DFT results

According to hybrid DFT (HSE06), Ta2Fe3Mn (R-3m, #166) has a total magnetic moment per atom of 1.5 Bohr magnetons per atom.

At the DFT (LDA) level, GeCu2O4 (C2/c) (-1.2% uniaxial strain along [100]) shows a total magnetic moment per atom of 0.0 Bohr magnetons per atom.

According to DFT-PBEsol, LiFe2IO6 (R3, #146) (constrained to the LiNi2IO6 lattice) has a total magnetic moment per atom of 0.0 Bohr magnetons per atom.

At the hybrid DFT (HSE06) level, alpha′-CoFe (under biaxial strain of -1% in the (111) plane) shows a total magnetic moment per atom of 2.5 Bohr magnetons per atom. When unstrained CoFe (ordered CsCl type, Pm-3m) is measured, the saturation moment per atom is 2.5 μB (298 K, atomically ordered, approximate value).

According to DFT (r2SCAN), MoAu3 (Pmmn, #59) has a total magnetic moment per atom of 0.7 Bohr magnetons per atom.

According to DFT-PBEsol, Cu3Co (R-3m) has a total magnetic moment per atom of 0.3 Bohr magnetons per atom.

According to MS-B86bl, Cu2SiO4 (I-42d, #122) (under biaxial strain of -0.8% in the (001) plane) has a total magnetic moment per atom of 0.3 Bohr magnetons per atom.

At the DFT (r2SCAN) level, Hf2MnFeRu4 (I4/mmm, #139) shows a total magnetic moment per atom of 0.9 Bohr magnetons per atom.

At the BEEF-vdW level, FeIr3 (P4/mmm) (+0.75% biaxial strain in the (001) plane) shows a total magnetic moment per atom of 0.0 Bohr magnetons per atom.

At the hybrid DFT (HSE06) level, ScCo3B (Pm-3m, #221) shows a total magnetic moment per atom of 1.0 Bohr magnetons per atom.

According to DFT-PBEsol, KRbCrH5 (Pmmm, #47) (remark: not the ground state) has a total magnetic moment per atom of 0.4 Bohr magnetons per atom.

According to DFT (r2SCAN), FeCo2GaC (P4/mmm, #123) has a total magnetic moment per atom of 0.8 Bohr magnetons per atom.

At the optB88-vdW level, WMnO4 (Cmmm) shows a total magnetic moment per atom of 0.0 Bohr magnetons per atom.

At the PBE0 level, NaTlFe2S4 (C2) shows a total magnetic moment per atom of 0.0 Bohr magnetons per atom.

According to WC, Cr2RhAu5 (I4/mmm, #139) has a total magnetic moment per atom of 1.0 Bohr magnetons per atom.

According to PBEsol+SOC, NaLiScMnSe4 (P2/m, #10) has a total magnetic moment per atom of 0.5 Bohr magnetons per atom.